Calculated properties

At the r2SCAN level, Sc3Ti2B4N3 (P63mc) shows a net moment of 0.0 μB/atom.
At the r2SCAN level, HfZr3Mn4Si4 (Pm) shows a density of 6.75 g/cm³, an energy above competing phases of 1 meV/atom, a cohesive energy of 5.34 eV/atom and a states at Fermi level of 0.24 per eV per atom.
At the HSEsol level, Ag4Zn7Al4SnTe16 (P-4, tetragonal) shows a calculated band gap of 0.6 eV.
At the RPBE level, CeCoSi(101) (Pnma, orthorhombic) (remark: on (101), next to Ce, Co and Si) shows a barrier to splitting gaseous N2 in RPBE of 0.04 eV, a barrier to splitting adsorbed N2 in RPBE of 0.58 eV, a transition-state energy for splitting N2 in RPBE of 0.04 eV and an energy of N2's fragments side by side in RPBE of -1.90 eV.
According to r2SCAN+U ΔSCF, scaled to measurement, La2LuAlSi2O10 (P-1, triclinic) (remark: in a strongly distorted host) has an energy of Ce³⁺'s 5d-4f emission of 3.52 eV.
According to RPBE, Fe15Co12Cu2Ga3(001) (P4/mmm, tetragonal) (remark: on the Fe side of (001), next to Fe) has a barrier to splitting gaseous N2 in RPBE of 0.88 eV, a barrier to splitting adsorbed N2 in RPBE of 1.19 eV, a transition-state energy for splitting N2 in RPBE of 0.88 eV and an energy of N2's fragments side by side in RPBE of -1.47 eV.
At the r2SCAN level, Li2O (P42/mnm, tetragonal) shows a net moment of 0.0 μB/atom.
At the r2SCAN+rVV10 level, Pb7SnTe8 (Fm-3m, cubic) shows a bulk modulus of 45 GPa.
According to r2SCAN, WO2F (P4/mmm) has a net moment of 0.0 μB/atom.
According to r2SCAN+rVV10, the (11-20) surface of AlS (R3m) has a surface energy of 1.0 J/m2.
According to r2SCAN, Cu3Ti4TaO12 (P63/mcm, hexagonal) has a bulk modulus of 132 GPa.
According to r2SCAN, TiWC2 (I41/amd, tetragonal) has an energy of formation of -0.5 eV/atom.